Computed values

DFT-r2SCAN gives Hf2 In3 Sc1 (P4/mmm) (remark: metallic, and in good metals electrons carry most of the heat) a Pugh's ratio B/G of 1.68, a longitudinal sound velocity v_L of 4.20 km s⁻¹, a S-wave velocity V_S of 2.42 km s⁻¹, an average acoustic velocity of 2.69 km s⁻¹, a Debye temperature θ_D of 288 K and a minimum lattice contribution to the thermal conductivity of 0.65 W/m-K.
DFT-r2SCAN predicts that Ca1 Ga5 Rh2 (Immm) has a mean Bader charge on calcium atoms of 1.41 e, a mean Bader charge on rhodium atoms of -1.10 e and a mean Bader charge on gallium atoms of 0.16 e.